First-principles data

Mg3Rh4Sn (space group P4/mmm)
functional: DFT-r2SCAN
ρλ along the worst axis: 14.1 ×10⁻¹⁶ Ω m²

Ba6IrPtAu2 (space group R3)
functional: DFT-r2SCAN
remark: metallic, and in good metals electrons carry most of the heat
ratio of bulk modulus to shear modulus: 2.76
longitudinal elastic wave velocity (vl): 2.45 km/s
vt: 1.21 km/s
mean sound velocity vm: 1.36 km/s
Debye temperature: 117 K
κ_min: 0.23 W/(m·K)